Calculations on an ordered monolayer of the amine C4H11N (R-NH2 → RNH2*, R = butyl) on clean rutile SnO$_2$ (110) surface (molecular coverage 4.66 nm⁻², 2 per periodic cell) with rev-vdW-DF2 (remark: sensitive to the slab's thickness; not every molecule is bonded to the surface) yield a number of tail bonds in the gauche conformation of 0 per cell, a mean count of surface attachment bonds of 0.5 per molecule and a N(molecule)–Sn(surface) bond length of 2.24 Å.
With rev-vdW-DF2, we obtain for an ordered monolayer of the amine C4H11N (R-NH2 → RNH2*, R = butyl) on clean RuO$_2$(110) surface (molecular coverage 3.4 nm⁻², 2 per periodic cell) (remark: r2SCAN+rVV10's magnetism here may be an artefact; without spin, though the layer may be magnetic) a number of tail bonds in the gauche conformation of 0 per cell, a mean count of surface attachment bonds of 1 per molecule and a bond length ⟨r(N_mol–Ru_surf)⟩ of 2.17 Å.